First-principles data

| Formula | Symmetry | Method | Formation energy per atom [eV per atom] |
|---|---|---|---|
| Cr3Ni12Ga | P4/mmm | r²SCAN | -0.05 |